{"formula": "La on Al's site in a stack of amorphous Al2O3 between TaN(001) electrodes with 4.8 more O per nm²", "case": "2.6 Å from the electrode's outer plane at interface 1, at a site bonded to 4 O, 8.0×10¹³ per cm²", "xc": "LAK", "remark": "one site in one model", "Bader electrons gained by the electrode from the defect": 0.05, "Bader effective charge of the La atom (negative = electrons gained) [e]": 2.14}
{"formula": "bare (100) face of TiN", "case": "MoCl5 adsorbed on a full inhibitor layer of pyrrole (bound by pyrrole → C4H4N* + ½ H2; 3.9 per nm²), 1.78 nm² cell", "xc": "transition-state theory on rev-vdW-DF2//r2SCAN+rVV10", "remark": "not checked against measurements; with estimated vibrations", "k_B T² d ln k_des/dT for molecular desorption at 400 °C [eV]": 1.52, "log10 of the rate coefficient for molecular desorption in s⁻¹ at 250 °C": 4.6, "log10 of the rate coefficient for molecular desorption in s⁻¹ at 400 °C": 7.9, "log10 of the rate coefficient for molecular desorption in s⁻¹ at 550 °C": 9.9}
{"formula": "otherwise H-covered Ge(110)", "case": "band of the wag of SiH2 bonded to Ge and Si (one mode per cell) at the reacting site after the step Si2H6(g) → Si2H5* + H* (at two bonded surface atoms (bare Ge and bare Ge)), 1.4 nm² cell", "xc": "GGA-PBEsol", "remark": "not checked against measurements; the product may have lower forms", "IR intensity per cell with the field normal to the surface [km/mol]": 57}
{"formula": "breakup of surface-bound SiCl2I into surface-bound SiClI and Cl fragments on (021)-oriented, Si-terminated C49 TiSi2 (crystal axes chosen so that a < c < b)", "xc": "harmonic transition-state theory on r2SCAN+rVV10//rev-vdW-DF2", "remark": "the same calculation in rev-vdW-DF2 missed its lab check on barriers; the barrier may be far too high, as the path may not begin at the reactant's lowest pose", "common logarithm of the rate constant of the back reaction in s⁻¹ per site, at 300 °C and unit coverages": 1.4}
{"formula": "c-C(CH2CH3)(O)CHCHCHCH/Ru(10-15)", "xc": "r2SCAN+rVV10//rev-vdW-DF2", "remark": "the same calculation in rev-vdW-DF2 missed its lab check", "formation energy taking CH4(g), H2O(g) and H2(g) as reference states [eV]": 5.52}
{"formula": "interstitial O in amorphous In-Ga-Zn oxide (In:Ga:Zn = 3:1:2)", "case": "at a site where it rests at charge 0 as a peroxide ion, with O bonded to Ga at 1.89 Å, In at 2.25 Å, and O bonded to In at 2.29 Å, In at 2.31 Å", "xc": "HISS", "remark": "a learned potential made the glass; not checked against measurements, and a related check on crystals missed; one site in one model", "(0/2−) defect level below the bottom of the conduction band [eV]": 1.20, "(0/2−) defect level above the top of the valence band [eV]": 1.84}
{"formula": "pristine Cu(111)", "case": "band of the bend of NH bonded to C and two Cu (the 3rd highest in wavenumber of 4 such; one mode per cell) at the reacting site after the step aniline → NHPh* + H* (aniline dissociates at a bond to H), 0.9 nm² cell", "xc": "GGA-PBEsol", "remark": "not checked against measurements; the product may have lower forms", "IR intensity per cell with the field normal to the surface [km/mol]": 7.4}
{"formula": "AlMe3 adsorbed on AlN(0001), with NH2 on three in four of the top Al atoms and NH3 on the rest", "case": "coverage 1.00 per nm², intact", "xc": "HSE06-D3//r2SCAN+rVV10", "remark": "not checked against measurements; the slab has an unscreened polarization field; counts from the monomer, though the vapour can be largely dimers", "adsorption energy, negative when adsorption is favourable [eV]": -1.20}